DFT results

formula	symmetry	system	lab value	functional	remark	result
CaTiF6	Fm-3m	-	-	HSE06	-	lattice constant a 8.262 Å; density 2.378 g/cm³; mean distance to the nearest neighbour 1.917 Å; shortest distance between two atoms 1.868 Å
SrCuBiSe₃	P2₁/m, monoclinic	-	-	r2SCAN	-	electron effective mass 0.29 m_e
AuAl	Cmcm, orthorhombic	gallium-for-aluminum substitution, 1 of 12 replaced	-	TM	doubtful: it includes the strain energy of another functional's geometry	substitution energy 0.28 eV
ScCuSe₂	P3m1, trigonal	(112̄0) surface plane, 7.8 Å thick film	-	HISS	doubtful: it includes the strain energy of another functional's geometry	surface energy 0.55 J/m2
InAl₂BP₄	R3m, rhombohedral	neutral phosphorus-on-aluminum antisite (site 1 of 2), 32-atom cell, μi = μi(pure element)	-	LDA	doubtful: it includes the strain energy of another functional's geometry	formation energy 2.72 eV
B2 RhGa	-	neutral rhodium vacancy, 32-atom host supercell	-	OFR2	-	density of states within about 0.4 eV of the Fermi level 0.350 states/eV per atom
Ta4W	I4/m	(100) surface, 7.3 Å film	-	PET-OMat-S (machine-learned potential)	-	surface energy 2.84 J/m2
CrFe₂Ni₅	I4/mmm, tetragonal	-	-	TM	-	magnetic moment 1.13 μB/atom
AgIn2SbTe2	Cmc21	(110) surface, 13.7 Å film	-	TM	-	calculated smallest direct gap 0.582 eV
Ta₃Mo₅	I4/mmm, tetragonal	(100) surface plane, 4.5 Å thick film	-	HSE06	-	work function 4.57 eV
ZnSnSb₂	I4̄2d, tetragonal	-	-	r2SCAN+D3(BJ)	-	calculated gap between filled and empty levels 0.186 eV
V3Rh2Pt	P4/mmm	(110) surface, 3.8 Å film	-	HSE06	-	work function 4.61 eV
Pt₈PdAl₂	P1̄, triclinic	neutral aluminum vacancy, 33-atom host supercell	-	r2SCAN	-	mean outward shift of the defect site's first shell of neighbours -0.037 Å; largest shift of a host atom 0.154 Å
ZnSnGe₂O₇	C2, monoclinic	-	-	DD-r2SCANH	-	calculated widest gap near the Fermi level 5.598 eV; calculated gap between filled and empty levels 5.598 eV
Hf₂Co₂In	P4/mbm, tetragonal	-	-	PBEsol	-	elastic constant C33 214.3 GPa; elastic constant C44 77.71 GPa; Poisson's ratio (Hill average) 0.319; longitudinal speed of sound in a polycrystal 4.460 km/s; transverse speed of sound in a polycrystal 2.298 km/s; elastic Debye temperature 303.2 K
ZnO	Pnma, orthorhombic	(001) surface plane, 13.0 Å thick film	ZnO (P63mc): electron affinity = 4.5 eV	LDA	-	electron affinity 4.82 eV